Calculated properties

formula  space group  system  method  remark  interatomic distance of the most elongated Sr-O neighbor pair at 42.5% strain in tension [angstrom]  interatomic distance of the most elongated Sr-O neighbor pair at 45% strain in tension [angstrom]  interatomic distance of the most elongated Sr-O neighbor pair at 47.5% strain in tension [angstrom]  interatomic distance of the most elongated Sr-O neighbor pair at 50% strain in tension [angstrom]  interatomic distance of the most elongated Sr-O neighbor pair at 52.5% strain in tension [angstrom]  interatomic distance of the most elongated Sr-O neighbor pair at 55% strain in tension [angstrom]
SrTiO3 (strontium titanium oxide)  Pm-3m  cubic perovskite structure, in tension along [111], other stresses relaxed  r2SCAN  in r2SCAN the structure is unstable, or nearly so, even before it's strained; run without spin, though a magnetic state lies lower at the highest stress  3.552  3.602  3.653  3.703  3.753  3.804